DFT results

ZrPtSSe3 (Pm) / r²SCAN+D3(BJ) (remark: doubtful) / mean electron mass: 0.47 electron masses
AgBiSeF2 (Cmcm) / GW (G0W0@r²SCAN) / calculated band gap: 3.16 eV
γ-tellurium(IV) oxide (P212121), uniaxial [100] strain of -2.4% / PBEsol / energy relative to the unstrained cell: 1.350 meV/atom / uniaxial stress, positive in tension: -1.174 GPa
ordered KSeTe0.5S0.5P (P1) / PBEsol / transverse speed of sound in a polycrystal: 1.189 km/s / elastic Debye temperature: 124.4 K
NbTiC2 (Pmmn), constrained to the ZrTiC2 lattice / r²SCAN / electron-phonon coupling constant λ: 0.849 / electrons' mean free path at 300 K: 3.067 nm
strontium aluminum niobate (Sr2AlNbO6) (I4/m), uniaxial [110] strain of -1.2% / BEEF-vdW (remark: doubtful) / volume: 12.1 Å³ per atom
ordered Ga0.75Al0.25P0.5As0.5 (Pmm2), 1.5 GPa / r²SCAN / lowest optical phonon at the zone centre (negative if imaginary): 73.90 cm⁻¹ / mean electronic relative permittivity: 9.495 / long-wavelength refractive index (mean over directions): 3.081
HfTa3P2 (I4mm) / r²SCAN / density of states within about 0.2 eV of the Fermi level: 0.502 states/eV per atom / Drude plasma energy (mean over directions): 4.544 eV / Drude plasma energy (in the basal plane): 4.512 eV / Drude plasma energy (along c): 4.608 eV / resistivity times mean free path, ρλ (mean over directions): 12.87 10⁻¹⁶ Ω m² / resistivity times mean free path, ρλ (in the basal plane): 13.22 10⁻¹⁶ Ω m²
Mg2LaAg (F-43m) / r²SCAN / density of states within about 0.2 eV of the Fermi level: 0.519 states/eV per atom / mean Fermi velocity: 3.584 10⁵ m/s / resistivity times mean free path, ρλ (mean over directions): 35.55 10⁻¹⁶ Ω m²
Ba2HoSbO6 (Fm-3m) / PBE0-1/3 (remark: not the ground state; doubtful: the run may have ended in a false, metastable or unconverged electronic or spin state) / calculated band gap: 6.08 eV
BaSrPd2As2 (P-3m1) / r²SCAN+SOC / energy of formation: -1.08 eV per atom
Al2B2P3As (P3m1), shear strain of +3% between the [0001] and [11-20] directions / PBEsol (remark: without LO-TO splitting) / top optical phonon: 711 cm⁻¹
CsInS2 (I4/mcm) / PBEsol / volume: 29.1 Å³ per atom
AlSn3Cu2 (Fmm2), uniaxial [010] strain of -3.6% / revTPSS / density of states within about 0.2 eV of the Fermi level: 0.363 states/eV per atom
ordered W0.5Mo0.5Rh (P4/mmm) / HSE06 / calculated band gap: 0.00 eV
MgHfN2 (I41/amd), uniaxial [100] strain of +2.4% / optB88-vdW / calculated smallest direct gap: 0.817 eV